[VASP (PBE)] ⅓ Br + ⅓ CN + ⅓ OH on Si(111): energy of grafting = -0.413 eV per site, ionisation potential = 6.45 eV, surface electron affinity = 5.87 eV
[DFT-PBEsol] H/NC/SiH3-functionalized 3C-SiC(111) (C face, 1/3 coverage each, ε = +2.6%): energy of grafting = 0.353 eV per site
[VASP (PBE)] germanium (111) functionalized with a 2:1 mixed monolayer of hydrogen and CF3: energy of grafting = 0.194 eV per site, ionisation potential = 5.20 eV
[VASP (PBE)] Br adsorbed on the Si-terminated 3C-SiC(111) surface: energy of grafting = 0.424 eV per site
[DFT-PBEsol] Cl on the Si face of 3C-SiC(111): energy of grafting = -0.357 eV per site
[VASP (PBE)] (111)-oriented germanium with 66.7% H and 33.3% Br surface coverage at −1.5% strain: energy of grafting = -0.251 eV per site, ionisation potential = 4.84 eV, surface electron affinity = 4.76 eV
[VASP (PBE)] 1:1:1 H/I/OH-terminated Si(111) surface (ε = −2%): energy of grafting = -0.406 eV per site, ionisation potential = 4.78 eV, surface electron affinity = 4.42 eV
[DFT-PBEsol] ⅔ CN + ⅓ As on the Si face of 3C-SiC(111) at −1% strain: energy of grafting = 0.537 eV per site